According to PBEsol ΔSCF on r²SCAN+rVV10 geometries, a surface Hf atom (bonded to 6 O, and to N of the adsorbate; 2.0 Å below the adsorbate-free surface's top heavy atom) beside intact adsorbed SiH2(NMe2)2 on hydroxylated monoclinic HfO2(-111), with 2.3 terminal OH and 2.3 bridging OH per nm² (coverage 0.76 per nm²) (remark: its lab check passed, but had no case like this; its calibration, in a metal, may not carry over; a bond of the surface opens; less sure for a transition metal in a compound) has an E_B(Hf 4f7/2) (adsorbate-free surface E_vac = 0, calibrated to one experimental line) of 21.32 eV. According to PBEsol on HSE06 geometries, the gallium–gallium complex (GaAs–GaAs) in zinc-blende GaAs (F-43m) (charge 0, spin 1, about Cs symmetry, nucleus: As with 4 Ga at 2.45 to 2.48 Å, 3.92 Å from the atom with the most spin, mean of 2 alike) (remark: the ground state is unsure; not a gapped ground state in this method) has a quadrupole coupling constant e²qQ/h of ⁷⁵As of 10.4 MHz and a spin-up minus spin-down electron count in the atom's Voronoi cell of 0.036 electrons. According to PBEsol ΔSCF on r²SCAN+rVV10 geometries, a C atom (bonded to 3 H and O; one of 4 alike) of intact adsorbed Si(OMe)4 on bare Cu(111) (coverage 1.14 per nm²) (remark: not checked against measurements; the hole is probably overscreened in this small cell) has a core-level C 1s binding-energy shift (relative to C bonded to 3 H and O in gaseous Si(OMe)4, after adding the adsorbate-free surface's work function) of -0.48 eV. According to r²SCAN+rVV10, a free-standing (110) slab of tetragonal (P42/nmc) Hf0.5Zr0.5O2 with 8 cation layers (orientation referred to a 3.6 Å × 3.6 Å × 5.2 Å cell, cation planes alternately Hf and Zr, 2 surface O per 26 Å² on each face replaced with 2 F apiece) (remark: not checked against measurements; the bare film is only metastable; it may have no barrier to the lower form; only metastable) has an oxygen-to-fluorine substitution energy of the bare film per O replaced by 2 F (reactant HF, byproduct H2O, negative if favorable) of -2.838 eV and an ionisation energy change ΔIE from the bare film (bulk band-edge reference, two-face average) of 0.24 eV. At the HSE06 ΔSCF on r²SCAN+rVV10 geometries level, a C atom (in a molecule with no bond to the surface; bonded to 2 H, C and Si) of intact adsorbed Si(nPr)(OMe)3 on α-cristobalite SiO2 (101) with silanol number α_OH = 4.9 nm⁻² (single silanols) (surface concentration Γ = 0.61 nm⁻²) (remark: not checked against measurements) shows a core-level C 1s binding-energy shift (relative to C bonded to 2 H, C and Si in gaseous Si(nPr)(OMe)3) of 0.78 eV. At the PBEsol on HSE06 geometries level, the manganese–vacancy complex (MnGa–VN) in wurtzite GaN (charge +3, spin 2, about Cs symmetry, nucleus: Ga with 4 N at 1.94 to 1.97 Å, 3.34 Å from the atom with the most spin) (remark: the isotropic part lacks core polarization) shows a ⁶⁹Ga isotropic hyperfine coupling of 22.1 MHz and a ⁶⁹Ga anisotropic hyperfine parameter b (A∥ = a + 2b) of 1.47 MHz. According to r²SCAN+rVV10 on rescaled rev-vdW-DF2 geometries, Ru(10-11) with one Ru atom 4.4 Å below the surface replaced by In (remark: the same calculation in rev-vdW-DF2 missed its lab check on pure metals) has a formation energy of substitutional In at the Ru site relative to InH3(g) − 3/2 H2(g) and Ru(s) of -1.11 eV. At the r²SCAN+rVV10//rev-vdW-DF2 level, the surface step SiI2CH3* → CH3* + SiI2* on silicon/titanium-terminated C54-TiSi2(131), cell axes a < b < c (remark: not checked against measurements) shows a reaction energy relative to isolated adsorbed species, without coadsorbate interactions of 0.69 eV. At the CCSD(T)//ωB97X-D3(BJ) level, the protonolysis reaction IrCl3 + (CH3)3CNH2 → Ir((CH3)3CNH)Cl2 + HCl in the gas phase (remark: the same calculation in ωB97M-V missed its lab check on transition metals' reaction enthalpies; strong spin-orbit coupling is left out) shows a heat of reaction ΔH at 298 K of -80.2 kJ/mol. At the r²SCAN level, a selenium-on-phosphorus substitution (SeP) in ordered Ga0.75Al0.25P (P-43m) (alloy with an ordered atomic arrangement) shows a net atomic charge of Se from Bader analysis, defect charge state +1 of -1.02 e. At the r²SCAN level, an O atom (bonded to 2 In, 1 Ga and 1 Zn; 3.59 Å from the defect) (the higher in coupling of 2 such) at an O vacancy holding two H (charge +2; as one H on metal and a hydroxyl; the missing O was bonded to 1 In and 2 Ga; nearest metals Ga at 1.9 Å, In at 2.1 Å, Ga at 2.5 Å, In at 3.1 Å and Ga at 3.5 Å) in a-InGaZnO (In:Ga:Zn = 2:3:1) (remark: such values missed their lab check; a learned potential made the glass; the sign means little, as η is near 1) shows a ¹⁷O NMR quadrupolar coupling parameter C_Q of -2.68 MHz and an electric field gradient asymmetry parameter of 0.91. At the PW6B95-D3(BJ)//ωB97X-D3(BJ) level, the gas-phase abstraction Ni(Me-amd)2 + H → Ni(CH3NC(CH3)NCH2)(Me-amd) + H2 (Me-amd: N,N'-dimethylacetamidinate) (remark: the same calculation in ωB97M-V missed its lab check on transition metals' reaction enthalpies; spin-contaminated) shows a heat of reaction ΔH at 298 K of -94.0 kJ/mol. According to PBEsol, the band of the rock of CH2 bonded to C and N (mixed with the rock of CH3 bonded to C; one mode per cell) at the reacting site after the step Ge-H* + Hf(NEtMe)4 → Ge-NEtMe* + HfH(NEtMe)3 on H-terminated Ge(100)-(2×1) (one H per dimer atom) (A_cell = 1.3 nm²) (remark: the product may have lower forms) has a harmonic wavenumber of 766 cm^-1. At the BEEF-vdW + harmonic transition-state theory on rescaled rev-vdW-DF2 geometries and vibrations level, inward F diffusion at Mo(111) (F coverage 5.8 nm⁻² (3 per cell), least strongly bound atom, lowest-energy subsurface site at depth ≤ 2.15 Å → lowest-energy site at depth 2.15–4.3 Å, others stay on the surface) (remark: not checked against measurements) shows a log₁₀ rate constant (s⁻¹) at 200 °C of 9.1, a log₁₀ rate constant (s⁻¹) at 300 °C of 9.7 and a log₁₀ rate constant (s⁻¹) at 400 °C of 10.1. According to r²SCAN, a Ga atom (bonded to 4 O; 2.50 Å from the defect) at an O vacancy (charge 0; the missing O was bonded to 2 Ga and 1 Zn; nearest metals Zn at 1.5 Å, Ga at 1.6 Å, Ga at 2.5 Å, Zn at 3.0 Å and Ga at 3.3 Å) in Ga-Zn-O in the amorphous phase (Ga:Zn at. ratio 1:1) (remark: such values missed their lab check; a learned potential made the glass) has a ⁷¹Ga NMR quadrupolar coupling parameter C_Q of 19.7 MHz and an electric field gradient asymmetry parameter of 0.29. At the LAK on r²SCAN geometries level, an In atom (bonded to 5 O; 3.27 Å from the defect) at an O vacancy with one H 2.8 Å away (charge -1; as H on metal; the missing O was bonded to 3 In; the metals nearest to the vacant site are In at 1.4 Å, Zn at 2.0 Å, Zn at 2.4 Å, In at 2.5 Å and Zn at 3.2 Å) in In-Zn-O in the amorphous phase (In:Zn at. ratio 2:1) (remark: such values missed their lab check, which had only other elements; a learned potential made the glass; the structure isn't a minimum in HSE06; it may ionize in a larger cell; metals trap two of the electrons, and in HSE06 such forms are almost never as stable as charge +1; the sign means little, as η is near 1) shows a C_Q(¹¹⁵In) of -184 MHz. According to HSE06, H_i near the HfO2/GaN(0001) interface (a-HfO2 on Ga-face GaN(0001), interface 1, 1.3 Å into the a-HfO2, 1 O neighbours for q = +1, 2 Hf for q = -1) (remark: one site in one model; the H stays a proton, with its electrons on the stack's own atoms) has a total spin moment in charge state 0 of 1 μ_B, a shortest interatomic distance from the H atom to a bonded neighbour, O, charge state 0 of 1.006 Å, an IAO charge of the H atom, charge state 0 of 0.37 e and a largest Hirshfeld-projected spin on any one atom, an Hf atom, charge state 0 of 0.35 μ_B. At the HISS level, interstitial H near the interface of Al2O3 on cation-terminated In0.5Ga0.5As(001) (0.4 Å into the amorphous Al2O3 from interface 1, the upper cation-terminated (001) face of In0.5Ga0.5As against Al2O3, bonded to 1 O at charge +1, bonded to 1 In at charge -1) (remark: one site in one model; one charge is only metastable; includes a wider rearrangement of the stack; not converged with the cell's size; the same calculation in HSE06 missed its lab check) shows a defect transition level (+1/-1) above E_V of In0.5Ga0.5As of 1.37 eV. At the rev-vdW-DF2 level, the reaction Rh(MeCp)(chd)* → Rh(cyclo[C(CH2)CHCHCHCH])(chd)* + H* on Rh(111) precovered with 1.3 (MeCp) per nm² (1.57 nm² cell, chd: 1,3-cyclohexadiene) (remark: this method missed its lab check on clean surfaces' barriers; any barrier to entering the layer is left out) shows a transition-state energy relative to the gas-phase reactant of -0.60 eV. According to ωB97M-V/C-PCM//B3LYP-D4, the etch reaction in which HCl in water breaks the Zn-O bond of Zn(OH)(H2O)2-OZn(OH)(H2O)2 (a cluster mimicking IGZO, ITO or another oxide of In, Ga, Zn or Sn) (3 extra explicit H2O, [preassociated etchant] = 1 M, via initial coordination of the entering group to the metal) (remark: this method missed its lab check; the change with temperature is unreliable; the metal has fewer neighbors than in many solids, so may react far more easily than its film; the metal may hold too few waters; ωB97M-V's barriers on metals are below measured ones; forms with a further bridge, which can be much lower, were left out) has a decadic logarithm of the Eyring–Polanyi rate per bond in s⁻¹ at 80 °C with the pre-formed etchant complex at 1 mol dm⁻³ of 6.4. According to RPBE on rescaled r²SCAN geometries, a freestanding (100) thin film (t = 0.9 nm) of HfN (Fm-3m) (number of atomic layers: 4, T: 300 K, transport axis: [001]) (remark: not checked against measurements) has a ballistic conductance divided by width (G_b/W) of 11.5 G₀/nm, an area-normalized ballistic conductance of 0.981 ×10¹⁵ S/m², a Sharvin conductance per unit area relative to the bulk value of 0.942 and a bulk-normalized conductivity (CRTA, same τ as bulk) of 0.740. According to ωB97M-V with measured sublimation enthalpies, the reaction Co(tmeda)Cl2(g) + 4/7 N2O(g) → Co(s) + 6/7 tmeda(g) + 2/7 HCN(g) + 4/7 CO(g) + 4/7 N2(g) + 2 HCl(g) (tmeda: tetramethylethylenediamine) (remark: this method missed its lab check) has a reaction enthalpy ΔH at T = 298 K of 0.63 eV. According to rev-vdW-DF2, CH4* scission to CH3* + H* on Si-terminated IrSi (011) (axis convention b < a < c) precovered by 10.2 F nm⁻² (lateral cell area: 1.57 nm²) (remark: this method missed its lab check on clean surfaces' barriers; the layer has a lower arrangement that the search missed; the surface itself rearranges; the layer rearranges into a lower form than its reference; the search may have missed a lower arrangement of the layer; may include a further rebuilding of the surface; a reactant or product has no intact minimum) has a transition-state energy relative to the gas-phase reactant of 0.96 eV and a coverage-induced shift of the transition-state energy from its clean-surface value, both relative to the gas phase of 0.04 eV. According to HISS, a near-interface H interstitial at coherently strained In0.5Ga0.5P on GaAs(001) (5.3 Å into In0.5Ga0.5P off interface 1, relaxed to 1 P bond(s) at charge +1 and to 1 Ga bond(s) at charge -1) (remark: one site in one model; its depth differs with its charge; the same calculation in HSE06 missed its lab check) has a defect transition level (+1/-1) above E_V of GaAs of 1.08 eV.